DFT results

Formula; Space group; System; Theory; Remark; Valence band maximum below the vacuum level [eV]; lab value
Cl4 Cs2 I2 Pd1(100) surface; I4/mmm; 4.0 Å thick film; HISS; -; 7.47; -
aragonite calcium carbonate(001) surface; -; 4.0 Å thick film; MS-PBEl; -; 5.40; -
ordered GaP₀.₂As₀.₈(100) surface; I4̄m2; 6.0 Å thick film; HSE06; -; 5.48; -
potassium trifluoromanganate; -; film, in (100) orientation,, approx. thickness 9 Å, Cl instead of the outermost F; LDA; -; 5.21; -
Ge1 O4 Ti1(100) surface; I4̄m2; 7.4 Å thick film; HSE06; -; 8.40; -
barium hydride nitride(112̄0) surface; P3̄m1; 7.7 Å thick film; WC; -; 1.60; -
Rb2CdF2Cl2; -; (100) film, about 9 Å thick (on the ordered crystal's own axes); vdW-DF-cx; -; 6.05; -
ordered Ga₀.₅Al₀.₅Sb(110) surface; Pca2₁; 10.6 Å thick film; HSE06; -; 4.57; -
thallium(III) oxychloride; -; point defect Br_Cl in a sheet, 1/8 substitution; r²SCAN+rVV10; doubtful; 7.71; -
Ca2Ti2SnO8; C2/m; (110) surface, 5.3 Å film; PBEsol; -; 7.02; -
Ba2TlPCl2; P-6m2; (11-20) surface, 4.4 Å film; LDA; -; 3.21; -
Cu2 I3 Rb1(001) surface; Pnma; 16.6 Å thick film; HSE12s; -; 6.32; -
rutile tin(IV) oxide(101) surface; P4₂/mnm; 5.3 Å thick film; HSE12; -; 8.76; SnO2 (P42/mnm): ionisation energy = 8.6 eV
BaPbI; -; sheet; r2SCAN; -; 4.58; -
As1 N1 Sr2 Zn1(100) surface; P2₁/m; 19.5 Å thick film; HSE06; -; 2.49; -
anatase titanium(IV) oxide(110) surface; I4₁/amd; 6.7 Å thick film; LAK; -; 6.88; TiO2 (anatase, I41/amd): ionisation energy = 7.3 eV (valence band maximum relative to vacuum)
ordered Ga₂Se₁.₅Te₁.₅(010) surface; Cm; 6.1 Å thick film; PBEsol; -; 5.37; -
C1 F2 N2 Sr2(112̄0) surface; P3̄m1; 8.0 Å thick film; optB88-vdW; -; 4.28; -
La2 N4 W1(010) surface; Fddd; 5.3 Å thick film; HISS; -; 5.51; -
titanium disulphide; P6₃mc; 2D slab, thickness of 5 layers; optPBE-vdW; -; 6.02; -
copper(II) tantalate(100) surface; P1̄; 3.6 Å thick film; r2SCAN; not the ground state; 6.28; -
I6 Mn1 Rb2(111) surface; Fm3̄m; 6.4 Å thick film; r²SCAN+rVV10; -; 5.73; -
SrHSBr; P63mc; (11-20) surface, 11.7 Å film; rev-vdW-DF2; -; 5.86; -
ordered Rb₂S₀.₅Se₀.₅(112̄0) surface; R3̄m; 8.3 Å thick film; PBEsol; -; 3.40; -
MgCdHgS3; Imm2; (010) surface, 6.2 Å film; r²SCAN+rVV10+SOC; -; 5.91; -
Ca2NbN3; C2/c; (001) surface, 5.3 Å film; r2SCAN; -; 3.51; -
ordered Ga₀.₅Al₀.₅P₀.₇₅As₀.₂₅(112̄0) surface; P3m1; 9.7 Å thick film; HSE06; -; 5.97; -
BaAgInP2; C2/m; (110) surface, 8.1 Å film; r2SCAN; -; 3.48; -
Au1 Ba2 P1(110) surface; Fm3̄m; 11.0 Å thick film; MS1; -; 2.97; -
Ca1 Co1 H6 Li1(110) surface; F4̄3m; 7.1 Å thick film; LDA; -; 5.10; -
scheelite-type LuVO4; I41/a; (101) surface, 9.0 Å film; r²SCAN+D3(BJ)-ATM; -; 6.39; -
Bi1 La2 N1(100) surface; P4/nmm; 9.5 Å thick film; BEEF-vdW; -; 3.25; -